{"compound": "barium calcium tin oxide BaCaSn2O6", "space_group": "#123", "method": "r2SCAN meta-GGA", "cell volume per atom [A^3/atom]": 13.6}
{"compound": "Co7Ni2Cu", "space_group": "P3m1", "system": "-3.6% uniaxial strain along [0001]", "method": "EAM (force field)", "cell volume per atom [A^3/atom]": 11.0}